DFT results

HSE06 run on Zn2GeF6 (P-31m, No. 162) finished: high-frequency relative permittivity = 2.70, refractive index = 1.64, birefringence = 0.002, below-gap reflectance = 0.059, optical polarizability = 9.95 Å³ per formula unit
r2SCAN run on ZnInGaO4 (zinc indium gallium oxide) (Cmcm, No. 63) finished: high-frequency relative permittivity = 4.11, ionic part of the relative permittivity = 9.47, refractive index = 2.03, birefringence = 0.042, below-gap reflectance = 0.115, optical polarizability = 10.1 Å³ per formula unit [measured: ZnInGaO4 (phase not stated): electronic permittivity 3.6]